transition-state theory on rev-vdW-DF2//r2SCAN+rVV10 (no better than guessing on published processes) gives the initial uptake of bis(ethylcyclopentadienyl)ruthenium after the inhibitor pyridine (100 Pa; a full layer wherever it stays) on bare Cu(111) versus methylated amorphous SiO2 (a model of SiOCH), with 2.8 Si-CH3 and 1.4 OH per nm² (precursor at 10 Pa) (remark: this method missed its lab check on sticking probabilities; first steps on ideal surfaces, not a film's selectivity; one patch of a glass that a learned potential made; the limits are for a further step that takes 1 s or no time; the slab may have a lower form; this approach missed its lab check on selectivity; uptake on Cu(111) is rough; uptake on SiOCH may be too high) a minimum log10 ratio of the uptake rate on Cu(111) to that on SiOCH at 150 °C of 12.1, a minimum log10 ratio of the uptake rate on Cu(111) to that on SiOCH at 250 °C of 11.2, a minimum log10 ratio of the uptake rate on Cu(111) to that on SiOCH at 350 °C of 8.9, an upper estimate of log10 of the uptake rate on Cu(111) relative to SiOCH at 150 °C of 17.2, an upper estimate of log10 of the uptake rate on Cu(111) relative to SiOCH at 250 °C of 13.0 and an upper estimate of log10 of the uptake rate on Cu(111) relative to SiOCH at 350 °C of 10.4.